Calculated properties

formula & symmetry & case & method & remark & surface energy [J/m²] & experimental value \\
\hline
(SF3)(BF4) & P31 & (01-13) surface & r²SCAN+rVV10 & - & 0.2 & - \\
(201) orthorhombic Li$_6$BeO$_4$ surface & #59 & - & r²SCAN & - & 0.7 & - \\
(10-10) 2H-SiC surface & #186 & - & r²SCAN+rVV10 & - & 2.8 & SiC (phase not stated): mean surface energy 2.8 J/m² (ceramic) \\
(100) monoclinic GaVO$_2$(OH)$_2$ surface & #12 & - & r²SCAN+rVV10 & - & 0.6 & - \\
(110) orthorhombic ordered Ge$_{0.5}$Si$_{0.5}$B$_3$ surface & #74 & - & r²SCAN & - & 2.2 & - \\
(21-31) hexagonal Ti$_3$N surface & #182 & - & r²SCAN & - & 2.5 & - \\
(101) tetragonal HgGa$_2$GeAs$_4$ surface & #82 & - & r²SCAN & - & 0.6 & - \\
ReSi2 & I4/mmm & (110) surface & r²SCAN & - & 0.3 & - \\
(01-1) triclinic TlBaLaSc$_2$Se$_2$S$_4$ surface & #2 & - & r²SCAN & - & 0.4 & - \\
(2-1-11) trigonal HfTa$_8$Pt$_8$AuGa$_9$ surface & #157 & - & r²SCAN & may be polar & 2.0 & - \\
(10-11) hexagonal Zr$_3$Rh$_2$IrIn$_3$ surface & #174 & - & LDA & - & 1.8 & - \\
FrPbAt3 & R-3c & (0001) surface & r²SCAN+rVV10 & - & 0.2 & - \\
(0001) trigonal AlGe$_2$Si$_2$As surface & #156 & - & r²SCAN & may be polar & 1.5 & - \\
LiCd3 & Pm-3m & (111) surface & LDA & - & 0.7 & - \\
(010) monoclinic CsNbO$_2$F$_2$ surface & #7 & - & r²SCAN & - & 0.3 & - \\
triclinic MnTiGeO5 & P-1, triclinic & (1-10) facet & r²SCAN+U & - & 0.9 & - \\
HBr & Pnma & (010) surface & r²SCAN+D4 & - & 0.1 & - \\
(321) tetragonal Sm$_5$Ir$_3$ surface & #130 & - & r²SCAN & - & 1.1 & - \\
(100) cubic Zn$_4$P$_6$N$_{12}$S surface & #217 & - & r²SCAN & - & 2.1 & - \\
(130) tetragonal Sr$_4$Al$_6$WO$_{16}$ surface & #82 & - & r²SCAN & perhaps lowered by a distortion & 1.3 & - \\
Fe3Be2Si3 & P4/mmm & (111) surface, no spin & GGA-PBEsol & - & 2.4 & - \\
Sc2WB6 & P63/mmc & (10-12) surface & r²SCAN & - & 3.1 & - \\
(C2H6)(CH4)(HCl)2(PBrF2) & P1 & (011) surface & r²SCAN+rVV10 & perhaps lowered by a distortion & 0.1 & - \\
LuHfAu4 & P4/mmm & (210) surface & r²SCAN & - & 1.6 & - \\